DFT results

## rock-salt magnesium oxide, point defect Pt_Mg, net spin 1 μB at charge +1 and 2 μB at charge 0
HISS results
remark: a lower electronic state was found; the carrier changes its orbital on the way; from an extrapolated curve; such barriers missed their lab check, and real ones can be far lower
classical hole-capture energy barrier from the crossing of the configuration-coordinate curves, initial charge 0: 0.63 eV

## α-cristobalite SiO2(101) surface with 4.9 single silanol groups/nm², reaction O-AlMe2* + glycol → O-AlMe(OCH2CH2OH)* + CH4 (co-reactant's ligand exchange; following O-H* + AlMe3 → O-AlMe2* + CH4; the grafted Al is bonded to one O and one OH of the surface), 1.63 nm² cell
HSE06-D3(BJ)//r2SCAN+rVV10 results
theoretical thin-slab Eg including surface states prior to reaction: 5.93 eV
E_HOMO − E_vac of the slab before the reaction step: -7.30 eV
lowest unoccupied energy level of the starting slab with respect to vacuum: -1.37 eV
theoretical E_gap (thin slab, incl. surface states, TS): 6.68 eV
theoretical post-reaction bandgap of the thin slab with surface states included and any volatile product desorbed: 6.61 eV
vacuum-aligned highest occupied eigenvalue of the slab in the final state without any gas-phase product: -7.66 eV

## wurtzite aluminum nitride, point defect As_Al, net spin 1 μB at charge +1 and 0 μB at charge 0
DD-r2SCAN results
remark: one charge is never the lowest (negative U); such values missed their lab check
vertical emission energy for radiative electron capture at charge state +1: 1.69 eV
vertical photoionisation energy for electron release from charge state 0: 4.69 eV
vertical emission energy for radiative hole capture at charge state 0: 1.96 eV
vertical hole photoionization energy of the defect in charge state +1: 4.96 eV

## Ni2Al3 (space group P-3m1), Rh on Al's site, the lowest of the inequivalent sites, rich limits set by the pure elements or spontaneous vacancies, ignoring other compounds
RPBE on r2SCAN geometries results
remark: not checked against measurements
defect formation energy of dissolved Rh, Ni-rich chemical potentials, bulk Rh reference: 0.06 eV
defect formation energy of dissolved Rh, Al-rich chemical potentials, bulk Rh reference: 1.05 eV

## individual F atom on the (110) surface of V
transition-state theory on PBEsol results
remark: the same calculation in r2SCAN+rVV10 missed its lab check on barriers
rate constant k_hop(25 °C) per path, easiest direction: 9.5e+08 s⁻¹
rate constant k_hop(100 °C) per path, easiest direction: 5.2e+09 s⁻¹
rate constant k_hop(250 °C) per path, easiest direction: 3.7e+10 s⁻¹
rate constant k_hop(400 °C) per path, easiest direction: 1.1e+11 s⁻¹

## Pca2_1 Hf0.5Zr0.5O2 (100) slab in vacuum (6 cation layers), polar axis c, Hf and Zr in alternate planes, 1×2 cell, bare, doped with 2 In for Hf and 1 O vacancy per 51 Å² cell, dopants in the middle layers
LDA on r2SCAN+rVV10 geometries results
remark: not checked against measurements; the doped film is only metastable; includes a rearrangement of a face; its sign can depend on which middle layer the dopants took
doping-induced shift in the vacuum-level offset (high-E_vac side minus low-E_vac side, as assigned before doping): -0.33 eV

## conversion of adsorbed Al(C2H5)2 and adsorbed RuF5 into adsorbed Al(C2H5)2F and adsorbed RuF4 on Al/Ru-terminated RuAl(110)
r2SCAN+rVV10//rev-vdW-DF2 results
remark: this method puts whole depositions too far uphill; the energy of spin polarization is rev-vdW-DF2's; the slab's lower magnetic state isn't used
reaction energy for separately adsorbed reactants and products: -1.57 eV

## alpha-alumina (space group R-3c, rhombohedral), Ge_Al–O_i center, charge 0, spin 1/2, about C1 symmetry, nucleus: Al with 6 O at 1.82 to 2.13 Å, 1.85 Å from the atom with the most spin
DD-PBE0 on HSE06 geometries results
remark: this charge is never the stable one
²⁷Al CQ: -9.07 MHz
Voronoi atomic spin population ρ: -0.005 electrons

## a single Ta adatom on monolayer WSe2
r2SCAN+rVV10 results
shortest distance to an Se atom at the transition state of the lowest-barrier hop: 2.55 angstrom
Δz from the clean surface's topmost atom, at the saddle point of the hop with the lowest activation energy: 1.90 angstrom
Bader charge at the saddle point for the most favorable hop: 0.59 e
size of the adatom's Hirshfeld spin moment at the activated state of the easiest hop: 3.54 μ_B

## diamond cubic Si (space group Fd-3m), Au on Si's site next to In on Si's site, charge 0, spin 1, about C3v symmetry, nucleus: Si with 3 Si at 2.33 to 2.35 Å and 1 In at 2.54 Å, 4.26 Å from the atom with the most spin, mean of 3 alike
HSE06 results
remark: the ground state is unsure
Voronoi atomic spin population ρ: 0.039 electrons
net s-electron spin within the atom's projector augmented-wave sphere: 0.002 electrons
p-projected spin magnetization within the atom's PAW sphere: 0.017 electrons

## HZO (space group Pc, monoclinic), Mg_Hf–W_Hf center, polar orthorhombic phase, Hf and Zr in alternate (001) planes, charge -2, spin 1, about C1 symmetry, nucleus: O with 1 W at 2.09 Å, 2 Zr at 2.16 to 2.25 Å and 1 Hf at 2.24 Å, 2.09 Å from the atom with the most spin
PBEsol on HSE06 geometries results
remark: the sign means little, as η is near 1
electric quadrupole interaction constant eQV_zz/h of O-17: 1.48 MHz

## germanium-I, Sb_Ge–Vac_Ge center, at the measured lattice, charge -2, spin 1/2, about Cs symmetry, nucleus: Ge with 4 Ge at 2.46 to 2.52 Å, 4.46 Å from the atom with the most spin, mean of 2 alike
PBEsol on HSE06 geometries results
remark: probably depends on the cell's size; the isotropic part lacks core polarization
isotropic ⁷³Ge hyperfine constant: -3.97 MHz
anisotropic ⁷³Ge hyperfine coupling constant b (A∥ = a + 2b): -0.73 MHz

## hydrogenated amorphous silicon carbonitride (SiCN:H) with 21% H (modelled as Si46N32C26H28), reaction Si-C + HCl → Si-Cl + H-C of one molecule with one Si-C bond, at one 1.94 Å bond picked for a low transition state, with the attacked Si bonded to 2 N and 2 C, and the leaving C to 4 Si at angles of 85°, 91° and 134° to the bond
r2SCAN on r2SCAN+rVV10 geometries results
remark: not checked against measurements; the glass is a bond-switching model; this glass's gap and easiest reactions may be those of defects
pre-reaction complex (PRC) formation energy from the free gas molecule and the empty glass host: -0.29 eV

## amorphous Al2O3 with an amorphous ZrO2 overlayer, O vacancy (charge +2; 0.9 Å into the amorphous Al2O3 from the interface; nearest its centre are O at 1.7 Å, Zr at 2.5 Å and O at 2.7 Å) in a stack
PBEsol on HSE06 geometries results
remark: atoms' shifts narrowly missed their lab check; one small model of the interface; includes a wider rearrangement of the stack; atoms move off their sites
defect-induced initial-state O 1s binding-energy shift for one atom 3.1 Å from the defect center (3rd highest value among 3 site types at that distance): -0.36 eV
defect-induced ΔEB(O 1s) (initial state, one atom 3.1 Å from the defect center, 2nd highest of 3 distinct values there): 0.47 eV
defect-induced O 1s XPS binding energy shift in the initial-state approximation for the one atom of the highest-valued of 3 types located 3.1 Å from the center of the defect: 0.81 eV
defect-induced initial-state Al 2p CLS of a single atom at 3.1 Å from the centre of the defect: 0.19 eV
defect-induced initial-state O 1s CLS of a single atom at 3.2 Å from the centre of the defect: 0.40 eV
defect-induced initial-state Zr 3d CLS of a single atom at 3.2 Å from the centre of the defect: 0.39 eV

## amorphous Zr2Al2O7, reaction Zr-O + H2 → Zr-H + H-O of one molecule with one Zr-O bond, at one 2.21 Å bond picked as typical, with the attacked Zr bonded to 7 O, and the leaving O to 2 Al and 1 Zr at angles of 97° and 139° to the bond
rev-vdW-DF2 on r2SCAN+rVV10 geometries results
remark: not checked against measurements; a learned potential made the glass; the search is unsure in glasses with a metal
pre-reaction complex (PRC) formation energy from the free gas molecule and the empty glass host: 1.14 eV

## amorphous indium gallium zinc oxide with an atomic ratio of In:Ga:Zn = 1:2:1, O atom (bonded to 1 In and 2 Ga; 2.55 Å from the defect) at an O vacancy with one H 3.3 Å away (charge -1; as H on metal; the missing O was bonded to 2 Ga and 1 Zn; the metals nearest to the vacant site are In at 1.5 Å, Ga at 1.8 Å, Zn at 2.1 Å, In at 3.2 Å and Ga at 3.3 Å)
LAK on r2SCAN geometries results
remark: such values missed their lab check; a learned potential made the glass; metals trap two of the electrons, and in HSE06 such forms are almost never as stable as charge +1
¹⁷O quadrupolar coupling constant C_Q: 5.04 MHz